Calculated properties

We ran DD-PBE0 on HSE06 geometries on the complex formed by a silicon dopant on a zirconium site and a silicon dopant on a zirconium site in m-O2Zr (charge -1, spin 1/2, about C1 symmetry, nucleus: Zr with 7 O at 2.08 to 2.46 Å, with the most spin) (remark: hardly checked against measurements for such a metal; this charge is never the stable one; much of the isotropic part may be the PAW potential's error; the isotropic part is numerically unsure by about 3 MHz; the orbital term is left out, and may be large; the isotropic part lacks core polarization) and found that its ⁹¹Zr Fermi contact term A_iso is 58.8 MHz.